DFT results

| Compound | Space group | Case | Theory | Remark | Energy relative to the R3m order [meV/atom] |
|---|---|---|---|---|---|
| ordered InP0.5As0.5 | No. 46 | - | DFT-PBEsol | - | -0.626 |
| ordered ZnS0.5Se0.5 | No. 216 | - | DFT (LDA) | doubtful: it includes the strain energy of another functional's geometry | 0.068 |
| PbSnSTe | No. 11 | - | MACE-MPA-0 (machine-learned potential) | - | 5.543 |
| Cs2CdSeSO6 | No. 166 | ordered, space group R-3m, 0% unlike pairs | LAK | doubtful: it includes the strain energy of another functional's geometry | 2.298 |
| ordered Ga0.5Al0.5P | No. 115 | - | GFN1-xTB (tight binding) | - | -3.847 |
| LiGaSe2 | No. 160 | ordered, space group Pm, 50% unlike pairs | hybrid DFT (HSE06) | doubtful: it includes the strain energy of another functional's geometry | -0.021 |
| Y3Sc4N7 | No. 166 | ordered, space group R-3m, 14% unlike pairs | TPSS | doubtful: it includes the strain energy of another functional's geometry | 1.476 |
| Al2NP | No. 115 | ordered, space group Pm, 67% unlike pairs | PBE0 | doubtful: it includes the strain energy of another functional's geometry | -65.51 |
| B2NP | No. 115 | ordered, space group Pm, 67% unlike pairs | DFT-PBE | - | -25.90 |
| ordered Cd0.5Hg0.5S | No. 216 | - | AM05 | - | 0.672 |
| ordered LiGa0.5Al0.5Ge | No. 216 | - | DFT (r2SCAN) | doubtful: it includes the strain energy of another functional's geometry | 0.129 |
| Sc4In3N7 | No. 166 | ordered, space group R-3m, 29% unlike pairs | PET-OMAD-S (machine-learned potential) | - | 1.487 |
| ordered AlSb0.5P0.5 | No. 115 | ordered, space group Pm, 67% unlike pairs | PBEsol+D3(BJ) | doubtful: it includes the strain energy of another functional's geometry | -16.15 |
| Mg4Zn3O7 | No. 166 | ordered, space group R-3m, 14% unlike pairs | rigid-ion Morse (force field) | - | 0.135 |
| GaB3SbAs3 | No. 46 | ordered, space group Cm, 42% unlike pairs | PBE+D3(BJ) | doubtful: it includes the strain energy of another functional's geometry | 11.03 |
| SbAs | No. 5 | - | DFT (LDA) | doubtful: it includes the strain energy of another functional's geometry | 56.06 |